PET-OMat-S (machine-learned potential) gives Cd5S4Se (Cm, #8) a G_VRH of 17.15 GPa, a VRH Young's modulus of 46.28 GPa, a Poisson's ratio (Hill) of 0.349, a polycrystalline longitudinal sound velocity of 3.945 km s⁻¹, a polycrystalline transverse sound velocity of 1.899 km s⁻¹ and a θD from the mean sound velocity of 212.2 K.